Simulation summary

crystal	symmetry	method	optical dielectric constant (real part, 633 nm)	dielectric loss factor ε″ at 633 nm wavelength
Ca2PdSn2	P4/mbm	DFT-r2SCAN	-1.3	18
RuZn2Ga	P21/m	DFT-r2SCAN	7.0	20